{"compound": "AlGaLi₂O₄", "space_group": "Pc", "method": "DFT-r2SCAN", "remark": "doubtful", "directionally averaged hole effective mass (harmonic mean) [m_e]": 1.348}
{"compound": "HfZr3Se8", "space_group": "P-3m1", "method": "GLLB-SC", "directionally averaged hole effective mass (harmonic mean) [m_e]": 0.412}
{"compound": "SSeSn", "space_group": "C2/m", "system": "two-dimensional (2D) nanosheet, 2 monolayers", "method": "PBE+D3(BJ)", "remark": "doubtful", "directionally averaged hole effective mass (harmonic mean) [m_e]": 0.396}
{"compound": "O₆PbSnSrTi", "space_group": "F4̄3m", "method": "DFT-PBE", "remark": "doubtful", "directionally averaged hole effective mass (harmonic mean) [m_e]": 1.352}
{"compound": "Hf₂MoO₁₀W", "space_group": "Cm", "method": "SCAN", "directionally averaged hole effective mass (harmonic mean) [m_e]": 2.049}
{"compound": "SnPbGe2Se4", "space_group": "Pm", "method": "rVV10", "directionally averaged hole effective mass (harmonic mean) [m_e]": 0.421, "G_H [GPa]": 15.38, "isotropic Young's modulus in the Voigt–Reuss–Hill (VRH) scheme [GPa]": 39.45, "highest Gamma-point phonon wavenumber of the calculated cell [cm^-1]": 206.0, "energy relative to the composition-weighted average of SnGeSe₂ and PbGeSe₂ in their Pmc21 forms [meV per atom]": 2.378, "VRH Poisson's ratio": 0.283}
{"compound": "InS", "space_group": "C2/m", "method": "PBE+D3(BJ)", "directionally averaged hole effective mass (harmonic mean) [m_e]": 0.316}
{"compound": "ZnSn3O4", "space_group": "I4mm", "system": "sheet, 2 layers", "method": "PBE+D3(BJ)", "directionally averaged hole effective mass (harmonic mean) [m_e]": 1.200}
{"compound": "GeO₈SiSnTi", "space_group": "P1", "method": "DFT-r2SCAN", "remark": "doubtful: two programs disagree under PBEsol", "directionally averaged hole effective mass (harmonic mean) [m_e]": 3.642}
{"compound": "Ag₂Cl₄LiNa", "space_group": "Pmm2", "method": "DFT-PBE", "directionally averaged hole effective mass (harmonic mean) [m_e]": 1.302, "energy relative to the composition-weighted average of NaAgCl₂ and LiAgCl₂ in their Pmmn forms [meV per atom]": 8.992}
{"compound": "GeSe₂Sn", "space_group": "Pmc2₁", "system": "two-dimensional (2D) nanosheet, 2 monolayers", "method": "rev-vdW-DF2", "directionally averaged hole effective mass (harmonic mean) [m_e]": 0.233}
{"compound": "N₈Si₅Sn", "space_group": "Pm", "method": "DFT-PBEsol", "directionally averaged hole effective mass (harmonic mean) [m_e]": 1.257}
{"compound": "Hf3Si3N8", "space_group": "Imm2", "method": "DFT-PBEsol", "remark": "doubtful", "directionally averaged hole effective mass (harmonic mean) [m_e]": 2.055}
{"compound": "IPZn₂", "space_group": "R3m", "system": "two-dimensional (2D) nanosheet, 3 monolayers", "method": "rev-vdW-DF2", "directionally averaged hole effective mass (harmonic mean) [m_e]": 0.171}
{"compound": "GeLu₂O₇Si", "space_group": "Cm", "method": "DFT-r2SCAN", "remark": "doubtful", "directionally averaged hole effective mass (harmonic mean) [m_e]": 2.962}
{"compound": "Bi₃Lu₂O₉Y", "space_group": "P31m", "method": "DFT-PBE", "directionally averaged hole effective mass (harmonic mean) [m_e]": 0.556}